DFT results

According to r²SCAN+rVV10, a free-standing Hf0.5Zr0.5O2 slab (parent phase: tetragonal P42/nmc, orientation: (110), cation layers: 6) (indexed using lattice parameters 3.6, 3.6 and 5.2 Å, alternating planes of hafnium and zirconium, uptake of 1 NH3 per 26 Å² cell on each face) (remark: not checked against measurements; it may have no barrier to the lower form; only metastable) has a surface stress component parallel to the 5.06 Å lattice vector (positive = tensile) of -1.22 N/m, a surface stress ⊥ 5.06 Å cell edge (+ tensile, − compressive) of 0.01 N/m and a shear surface stress abs(f12) (axis 1 along the 5.06 Å lattice vector) of 0.00 N/m.